Computed values

PW91 predicts that Ni substituting for Pd in PdGa5 [I4/mcm] (1 in 4) (remark: doubtful: it includes the strain energy of another functional's geometry) has a substitution energy of 0.42 eV.
PBE predicts that Ga3AlB2P6 [Cm] has a hole eff. mass (directional harmonic avg.) of 0.268 m_e, a modulus of rigidity (Hill average) of 66.60 GPa, a polycrystalline Young's modulus (Hill) of 162.1 GPa, a frequency of the highest optical mode at Γ in the computed cell of 650.4 cm⁻¹ and a mixing energy relative to GaBP$_{2}$ and GaAlP$_{2}$ in the R3m structure of -1.727 meV/atom.
PBE gives Ni$_{2}$B [No. 140] a DOS within ~0.2 eV of E$_{F}$ of 0.606 states/eV per atom.
SevenNet-l3i5 (machine-learned potential) gives substitutional Ge (GeSb) in rhombohedral Sb [No. 166] (substituted fraction x = 1/32) a substitution energy of 0.29 eV.